The reaction Si-H* + AlMe2Cl → Si-Me* + AlHMeCl (ligand's swap with surface hydrogen) on H:Si(100)-2×1 with both atoms of every dimer singly terminated (1.18 nm² supercell) was studied in r2SCAN+rVV10, where its d_Si–C (newly formed bond, final state) equals 1.88 Å.